First-principles data

## amorphous In-Ga-Zn oxide (In:Ga:Zn = 1:3:2), O atom (bonded to 1 In, 1 Ga and 1 Zn at 1.83 to 2.19 Å), defect-free, quenched sample 5
HSE06 on r2SCAN geometries results
remark: such values missed their lab check; a learned potential made the glass
quadrupole coupling C_Q of ¹⁷O: 6.10 MHz

## S at the Σ7 (321)[-111] symmetric tilt grain boundary in bcc Mo, 1.08 solute atoms per nm²
PBEsol results
remark: the same calculation in r2SCAN missed its lab check
segregation energy from its most stable site in bulk Mo (negative if bound) (most stable site): -2.17 eV

## clean (001) surface of C54-TiSi2, tetrakis(dimethylamido)hafnium adsorbed on a full inhibitor layer of pyridine (bound by pyridine → C5H4N* + H*; 3.8 per nm²), less one molecule per cell,, 1.57 nm² supercell
r2SCAN+rVV10 results
remark: the slab has a lower form
shortest distance from the molecule's H to the surface's Ti: 3.08 Å
height of the precursor's Hf above the undisturbed layer's top heavy atom: 2.1 Å
net Bader charge of the adsorbed molecule: 0.00 e

## gas-phase dissociative electron attachment e⁻ + ScMe3 → ScMe2⁻ + CH3
B2GP-PLYP-D3(BJ)//ωB97X-D3(BJ) results
remark: not checked against measurements
thermochemical threshold energy at 0 K: 2.09 eV

## bare Ru(0001) surface, reaction Ru(tmm)(CO)3 → Ru(tmm)(CO)2* + CO* (Ru(tmm)(CO)3 = tricarbonyl(trimethylenemethane)ruthenium) at a full inhibitor layer of isopropanol (bound by iPrOH → C3H7O* + ½ H2; 3.8 per nm²), less one molecule per cell,, 1.57 nm² supercell
r2SCAN+rVV10 results
remark: an unconfirmed saddle; the inhibitors move aside, over an unknown barrier
Bader charge of the reacting C atom at the transition state: 0.73 e

## amorphous SiO2 on amorphous InGaZnO4, model's 8 In atoms bonded to five O in the amorphous InGaZnO4 in a stack
PBEsol on HSE06 geometries results
remark: atoms' shifts narrowly missed their lab check; one small model of the interface
mean initial-state In 3d binding-energy shift (relative to the mean line inside the amorphous InGaZnO4): 0.15 eV
lowest initial-state In 3d binding-energy shift (relative to the mean line inside the amorphous InGaZnO4): -0.22 eV
highest initial-state In 3d binding-energy shift (relative to the mean line inside the amorphous InGaZnO4): 0.72 eV

## InAs (F-43m) with Ge on 1.56% of the In sites (2.8×10²⁰ cm⁻³), periodic array of neutral dopants, at the undoped r2SCAN+rVV10 lattice, no spin-orbit coupling
LAK on r2SCAN geometries results
remark: not checked against measurements
shift of the valence band edge on doping (aligned at the host's cores): -0.018 eV
spectral weight kept by the valence band edge: 99 %
share of the valence band edge on Ge: 0.1 %
shift of the conduction band edge on doping (aligned at the host's cores): -0.109 eV
spectral weight kept by the conduction band edge: 91 %
share of the conduction band edge on Ge: 3.2 %

## a free-standing (100) film of 6 cation layers cut from monoclinic (P21/c) HfO2, with 2 HCl taken up on each face per 27 Å² cell
r2SCAN+rVV10 results
remark: not checked against measurements
mean cation Bader charge in cation layer 1 (counted from the surface, mean of both faces): 2.62 e
mean cation Bader charge in cation layer 2 (counted from the surface, mean of both faces): 2.66 e
mean cation Bader charge in cation layer 3 (counted from the surface, mean of both faces): 2.65 e

## gas-phase dissociation Cu(acac)(NH3) → Cu(acac) + NH3, acac: acetylacetonato
r2SCAN-D4//ωB97X-D3(BJ) results
remark: not checked against measurements
bond dissociation energy at 0 K: 1.32 eV

## a (100) superlattice of rutile TiO2 and SiO2, 3 and 3 cation planes in turn, stress-free, space group P2/m, the ideal rutile cell's axes, single domain at 0 K and fixed strain
PBEsol results
remark: the same calculation in r2SCAN+rVV10 missed its lab check; undoped rutile TiO2 comes out much too soft
lowest principal static permittivity: 23.0
middle principal static permittivity: 33.7
highest principal static permittivity: 107

## glassy InGaZnO4, O vacancy (charge +1; the missing O was bonded to 1 In and 3 Zn; nearest metals Zn at 1.9 Å, Zn at 2.0 Å, In at 2.2 Å, Zn at 2.4 Å and Ga at 3.4 Å)
LAK on r2SCAN geometries results
remark: not checked against measurements; a learned potential made the glass; it may ionize in a larger cell; this form is never the stable one in HSE06
standard deviation of the whole ESR pattern from In, Ga and H hyperfine splittings: 492.4 mT
standard deviation of the whole ESR pattern from In, Ga and H hyperfine splittings (without the nucleus that adds most): 27.9 mT
participation ratio of the spin (as a share of a cell of about 170 atoms): 0.046

## Mn(CO)2⁺ formation via neutral loss of CO from Mn(CO)3⁺ in the gas phase
ωB97M-V//ωB97X-D3(BJ) results
remark: not checked against measurements; unsure, as CCSD(T) disagrees
dissociation energy at 0 K: 0.81 eV

## the aqueous cleavage of the Ge-Ge bond of GeH(GeH3)2-GeH3 (a cluster model of germanium) by OH⁻, 3 further explicit waters, etchant at 1 mol/L, direct path with no adduct
ωB97M-V/SMD//B3LYP-D4 results
remark: this method missed its lab check
Gibbs energy of the reactant complex relative to the separated reactants (25 °C): 29.0 kJ/mol
Gibbs energy of the intermediate relative to the separated reactants (with the bond broken and a new group on the center, 25 °C): 86.5 kJ/mol
Gibbs energy of the second transition state relative to the separated reactants (H transfer, 25 °C): 115.6 kJ/mol
Gibbs energy of the product complex relative to the separated reactants (25 °C): 41.1 kJ/mol

## Ta2Si (I4/mcm), tantalum antisite on the silicon site paired with silicon interstitial, most stable of the geometries considered
PBEsol + dilute-defect thermodynamics with r2SCAN vibrations results
remark: not checked against measurements
log10 of the equilibrium concentration per lattice site at 400 °C (stoichiometric crystal): -49.4
log10 of the equilibrium concentration per lattice site at 400 °C (0.2 at.% excess Si): -54.3
log10 of the equilibrium concentration per lattice site at 400 °C (0.2 at.% excess Ta): -42.8

## the gas-phase reaction Ni(PF3)4 → Ni(PF3)3 + PF3
optB88-vdW//PBE0-D3(BJ) results
remark: the same calculation in ωB97M-V missed its lab check
reaction enthalpy at 298 K: 133.2 kJ/mol

## one K atom on free-standing monolayer 1T-SnS2 with one S vacancy in the upper face
r2SCAN+rVV10 results
remark: not checked against measurements
barrier to pass through the sheet from where it lands (from above): 2.21 eV
barrier to pass through the sheet from where it lands (from below): 2.53 eV

## single N-for-O substitution in an amorphous oxide with cation composition In:Ga:Zn = 2:1:1, O site with d(O–Ga) = 1.79 Å, d(O–Zn) = 1.93 Å, d(O–In) = 2.08 Å in the defect-free cell
HSE06 results
remark: a learned potential made the glass; not checked against measurements, and a related check on crystals missed; one site in one model
transition level above valence band (+1/-1): 2.03 eV

## wurtzite GaN (P63mc), interstitial O, net spin 1 μB at charge -1 and 0 μB at charge -2, in a metastable form at charge -1
HISS results
remark: one charge is never the lowest (negative U); such values missed their lab check
emission width at 0 K (hole capture at charge -2): 0.38 eV

## Si(111) with one F on each top Si atom, etch step (*Si)3SiF + FNO(g) → (*Si)2SiF2 + *Si(NO) (FNO breaking the Si-Si back bond), 1.15 nm² surface cell
r2SCAN+rVV10 results
remark: a structure isn't fully relaxed; its electronic state is in doubt; the path was followed in a higher electronic state
zero-point correction to the activation barrier (from an intermediate): 0.03 eV

## 4H-SiC (P63mc), Ni_{C}, polytype 4H, cubic (k) C lattice site, charge state 0
HSE06 (partly with r2SCAN force constants) + T-matrix results
remark: not checked against measurements; from a small supercell, whose images affect the defect strongly
resonant phonon-scattering frequency: 3.8 THz

## CNH* decomposition to CN* + H* on ScSi(010)
non-spin-polarized r2SCAN+rVV10//rev-vdW-DF2 results
remark: the same calculation in rev-vdW-DF2 missed its lab check; these minima needn't be the lowest
forward barrier from the local minimum just before the transition state: 0.143 eV
reverse barrier from the local minimum just after the transition state: 1.603 eV

## clean (100) surface of TiN, N atom (bonded to 2 C and Zr, and to Ti of the surface; N-C 1.46 to 1.47 Å, N-Zr 2.33 Å, N-surface Ti 2.26 Å; one of 2 alike) of intact adsorbed ZrCp(NMe2)3, 0.86 nm⁻² coverage
PBEsol ΔSCF on r2SCAN+rVV10 geometries results
remark: its lab check passed, but had no case like this; the hole is probably overscreened in this small cell
core-level N 1s binding energy (from the Fermi level, calibrated to one measured line): 399.06 eV
core-level N 1s binding-energy shift (relative to the substrate's own line): 1.63 eV

## RhSi (Pnma), Cu on Si's site
r2SCAN results
relaxation volume (192-site supercell): 0.2 Å³
distance from the defect atom to the nearest Si atom: 2.50 Å
displacement of the Cu defect atom from the center of its site: 0.08 Å
Bader charge of the Cu defect atom: 0.08 e

## the aqueous cleavage of the Si-H bond of SiH2F-H by water, 3 further explicit waters, in pure water, associative path
ωB97M-V/C-PCM//B3LYP-D4 results
remark: this method missed its lab check
Gibbs energy barrier at 25 °C (largest rise from the reactants or any minimum reached first): 78.8 kJ/mol
log10 of the Eyring rate per bond in s⁻¹ (25 °C, in pure water): -1.0

## solid Ti(C11H19O4)2(NEt2)2 (C11H19O4 has SMILES CC(C)(C)OC(=O)C=C([O-])OC(C)(C)C), ordered model of a disordered molecular solid, P-1 symmetry, primitive-cell Z = 4
rev-vdW-DF2 results
density: 1.167 g/cm³

## trisilylamine adsorbed on bare Ge(100), with buckled dimers (p(2×2)), coverage 0.78 per nm², reacted: split into Si3NH8 (on Ge) and H (on Ge), 1 Si-H bond opened
rev-vdW-DF2//r2SCAN+rVV10 results
remark: the same calculation in r2SCAN+rVV10 missed its lab check; other products may be lower
reactive adsorption energy from the gas (negative if exothermic): -1.57 eV

## gaseous TiCpI3
PBE0-D3(BJ) results
shortest Ti-C distance (centre to ligand): 2.331 Å
longest Ti-C distance (centre to ligand): 2.346 Å
Ti-I distance (centre to ligand): 2.591 Å
intrinsic atomic orbital charge on the central Ti: 0.96 e
Bader charge on the central Ti: 1.74 e

## hafnon (HfSiO4), P_{Si}–N_{O} complex, charge state -2, Cs symmetry
PBEsol at r2SCAN's lattice results
bond length P-N (at the defect): 1.573 Å

## aqueous etch step in which H2O, aided by the H2PO4⁻ ion, breaks the Si-O bond of the SiO2 model cluster SiF3-OSi(OH)3, microsolvated by 3 extra waters, 1 mol/L etchant, associative route
ωB97M-V/C-PCM//B3LYP-D4 results
remark: this method missed its lab check; in ωB97M-V/SMD it lies below a neighboring minimum, so is no barrier from that side
Gibbs energy of the second transition state relative to the separated reactants (H transfer, 25 °C): -12.6 kJ/mol
Gibbs energy of the third transition state relative to the separated reactants (H transfer, 25 °C): 19.7 kJ/mol

## gas-phase dissociative ionization e⁻ + HiPr-fmd → CH3CHNHCHNCH(CH3)2 + CH3⁺ + 2 e⁻, parent molecule: N,N'-diisopropylformamidine
ωB97M-V//ωB97X-D3(BJ) results
thermochemical threshold energy at 0 K: 13.21 eV

## alpha-quartz SiO2 (P3221), Sb on Si's site, net spin 0 μB at charge +1 and 1 μB at charge 0
HSE06 results
remark: one vibration describes it poorly; such values missed their lab check
Huang Rhys factor (charge +1, from the geometry of charge 0): 79
effective phonon energy (charge +1, along the +1/0 configuration coordinate): 22 meV
Huang Rhys factor (charge 0, from the geometry of charge +1): 52
effective phonon energy (charge 0, along the +1/0 configuration coordinate): 27 meV
emission width at 0 K (electron capture at charge +1): 0.50 eV
emission width at 0 K (hole capture at charge 0): 0.63 eV

## Ni2Si(1 1 1) (Pnma), outer planes as cut: Si/Ni2/Si/Si at depths of 0.0/0.2/0.4/0.6 Å, axes: 5.0 × 3.7 × 7.0 Å
RPBE//rev-vdW-DF2 results
remark: not checked against measurements
work function: 4.56 eV
measured: Ni2Si (Pnma): work function 4.94 eV